First-principles data

1. an O vacancy with added 2 H near the interface of amorphous HfO2 on amorphous InGaZn4O7, 0.2 Å into the amorphous HfO2 from interface 1: HSE06 hybrid DFT (remark: one site in one model; the defect moves or rebonds away from this site; a lower structure may be missing; the passivant doesn't stay bonded at the defect; not checked against measurements) ΔE of the passivation reaction with H<sub>2</sub> molecules as reference, E<sub>F</sub> = midgap of a-InGaZn<sub>4</sub>O<sub>7</sub> (ΔE < 0 exothermic) -3.48 eV
2. an O vacancy with added H near the interface of amorphous Al2O3 on amorphous In3GaZn2O8, 2.6 Å into the amorphous In3GaZn2O8 from interface 1: HSE06 hybrid DFT (remark: one site in one model; the defect moves or rebonds away from this site; a lower structure may be missing; the passivant doesn't stay bonded at the defect; includes a wider rearrangement of the stack; its depth differs with its charge; not checked against measurements) ΔE of the passivation reaction with H<sub>2</sub> molecules as reference, E<sub>F</sub> = midgap of a-In<sub>3</sub>GaZn<sub>2</sub>O<sub>8</sub> (ΔE < 0 exothermic) -2.39 eV
3. H-decorated O vacancy near the interface of amorphous HfO<sub>2</sub> on amorphous In<sub>3</sub>GaZn<sub>2</sub>O<sub>8</sub>, 0.1 Å from interface 1 on the amorphous HfO<sub>2</sub> side: HSE06 hybrid DFT (remark: one site in one model; a lower structure may be missing; the passivant doesn't stay bonded at the defect; includes a wider rearrangement of the stack; not checked against measurements) ΔE of the passivation reaction with H<sub>2</sub> molecules as reference, E<sub>F</sub> = midgap of a-In<sub>3</sub>GaZn<sub>2</sub>O<sub>8</sub> (ΔE < 0 exothermic) -2.18 eV
4. O vacancy with added H near the interface of SiO2 on 4H-SiC(11-20), 0.6 Å from interface 1 on the amorphous SiO<sub>2</sub> side: HSE06 hybrid DFT (remark: one site in one model; the passivant doesn't stay bonded at the defect; not checked against measurements) passivation energy (negative if exothermic) relative to molecular H<sub>2</sub>, for E<sub>F</sub> at the 4H-SiC mid-gap 0.20 eV
5. H-decorated O vacancy near the interface of amorphous Al<sub>2</sub>O<sub>3</sub> on amorphous InGaZn<sub>4</sub>O<sub>7</sub>, 1.9 Å from interface 1 on the amorphous Al<sub>2</sub>O<sub>3</sub> side: r2SCAN meta-GGA (remark: one site in one model; a lower structure may be missing; the passivant doesn't stay bonded at the defect; not checked against measurements) ΔE of the passivation reaction with H<sub>2</sub> molecules as reference, E<sub>F</sub> = midgap of a-InGaZn<sub>4</sub>O<sub>7</sub> (ΔE < 0 exothermic) -1.02 eV
6. Ga on In's site with added H near the interface of amorphous HfO2 on amorphous In2O3, 3.1 Å into the amorphous In2O3 from interface 1: HSE06 hybrid DFT (remark: one site in one model; not checked against measurements) ΔE of the passivation reaction with H<sub>2</sub> molecules as reference, E<sub>F</sub> = midgap of a-In<sub>2</sub>O<sub>3</sub> (ΔE < 0 exothermic) -2.36 eV
7. near-interface Sn_Ga plus H in an a-Al<sub>2</sub>O<sub>3</sub>/a-InGa<sub>3</sub>Zn<sub>2</sub>O<sub>8</sub> stack, 0.7 Å from interface 1 on the amorphous InGa<sub>3</sub>Zn<sub>2</sub>O<sub>8</sub> side: HISS (remark: one site in one model; an unsure charge correction; not checked against measurements) ΔE of the passivation reaction with H<sub>2</sub> molecules as reference, E<sub>F</sub> = midgap of a-InGa<sub>3</sub>Zn<sub>2</sub>O<sub>8</sub> (ΔE < 0 exothermic) -2.20 eV
8. O vacancy with added H near the interface of amorphous HfO2 on monolayer WSe2, 2.0 Å from interface 1 on the amorphous HfO<sub>2</sub> side: HISS (remark: one site in one model; the defect moves or rebonds away from this site; includes a wider rearrangement of the stack; a lower structure may be missing; the passivant doesn't stay bonded at the defect; a nearby site is lower; a lower state of another sort isn't counted; an unsure charge correction; not checked against measurements) passivation reaction energy (negative if exothermic) exchanging atoms with H2 molecules (Fermi level at mid-gap of monolayer WSe2) -0.38 eV
9. 2 H added to a Ga vacancy near the interface of a-SiO<sub>2</sub> deposited on a-InGaZnO<sub>4</sub>, 2.6 Å from interface 1 on the amorphous InGaZnO<sub>4</sub> side: HSE06 hybrid DFT (remark: one site in one model; includes a wider rearrangement of the stack; not checked against measurements) ΔE of the passivation reaction with H<sub>2</sub> molecules as reference, E<sub>F</sub> = midgap of a-InGaZnO<sub>4</sub> (ΔE < 0 exothermic) -5.11 eV
10. V_O + H near the interface of a-Al<sub>2</sub>O<sub>3</sub> on bixbyite In<sub>2</sub>O<sub>3</sub>(001), 1.2 Å from interface 1 on the amorphous Al<sub>2</sub>O<sub>3</sub> side: HSE06 hybrid DFT (remark: one site in one model; a lower structure may be missing; the passivant doesn't stay bonded at the defect; includes a wider rearrangement of the stack; its depth differs with its charge; not checked against measurements) ΔE<sub>rxn</sub> of passivation at E<sub>F</sub> = (E<sub>c</sub> + E<sub>v</sub>)/2 of bixbyite In<sub>2</sub>O<sub>3</sub> (reference: H<sub>2</sub> molecules, negative = exothermic) -2.20 eV
11. near-interface W_Ga plus H in an a-Al<sub>2</sub>O<sub>3</sub>/a-InGaZnO<sub>4</sub> stack, 2.4 Å from interface 1 on the amorphous InGaZnO<sub>4</sub> side: HISS (remark: one site in one model; not checked against measurements) ΔE of the passivation reaction with H<sub>2</sub> molecules as reference, E<sub>F</sub> = midgap of a-InGaZnO<sub>4</sub> (ΔE < 0 exothermic) -2.07 eV
12. an N dangling bond (backed by two Si) with added H near the interface of SiO2 on Si3N4, 2.9 Å into the amorphous Si3N4 from interface 2: HSE06 hybrid DFT (remark: one site in one model; a lower structure may be missing; not checked against measurements) ΔE of the passivation reaction with H<sub>2</sub> molecules as reference, E<sub>F</sub> = midgap of a-Si<sub>3</sub>N<sub>4</sub> (ΔE < 0 exothermic) -1.72 eV